Task: estimate the HSE06 result for nitrogen substituting for oxygen near the interface of amorphous Al$_{2}$O$_{3}$ on amorphous InGaZnO$_{4}$ (site in the amorphous Al$_{2}$O$_{3}$ film, 1.4 Å off interface 2, CN = 3 (Al)) (remark: one site in one model; this method missed its lab check).
Answer: E − E$_{V}$ of amorphous InGaZnO$_{4}$ for the vertical 0 → -1 transition 3.33 eV, reorganization energy in the final charge state, q = 0 → -1 1.16 eV, E − E$_{V}$ of amorphous InGaZnO$_{4}$ for the vertical -1 → 0 transition 0.38 eV, reorganization energy in the final charge state, q = -1 → 0 1.79 eV and ΔQ = (Σ m$_{i}$ ΔR_i²)^½ between charge states 0 and -1 4.6 amu^½ Å